Simulation summary

VSiO3 (space group #148) (temperature: 300) was studied in Boltzmann equation in the hybrid HSE06, where its HSE06-BTE average phonon linewidth normalized by frequency at room temperature equals 0.70 % and its HSE06 BTE fraction of phonon thermal conductivity arising from intermode tunneling at room temperature equals 1.00 %.
The (20-21) face of cesium titanium molybdenum oxide (Cs2TiMo3O12) (space group #150) was studied in DFT (r2SCAN) (remark: perhaps lowered by a distortion), where its surface formation energy equals 0.3 J m⁻².
bismuth bromide (BiBr3) (space group #167) was studied in r²SCAN with the gap of HSE06, with independent particles, where its extinction coefficient κ of the film at a wavelength of 248 nm equals 2.04 and its n (film, λ = 248 nm) equals 2.08.
indium tungsten nitride (InWN2) (space group #187) (spin-orbit: if heavy) was studied in Eliashberg theory (on r²SCAN's linear response, with PBEsol's spin-orbit correction), where its isotropic Eliashberg Tc (r2SCAN, SOC-corrected where applicable) equals 12.3 K, its Tc (anisotropic Eliashberg, r2SCAN, any SOC correction included) equals 12.7 K, its r2SCAN e-ph coupling parameter λ (incl. SOC correction, if any) equals 0.80, its α²F-weighted log-average phonon energy from r2SCAN, including any correction for SOC equals 31.2 meV, its linear specific heat coefficient γel (r2SCAN, incl. any SOC correction) equals 7.42 mJ/(mol K²) and its intrinsic London penetration depth from r²SCAN, with any correction for spin-orbit coupling equals 56 nm.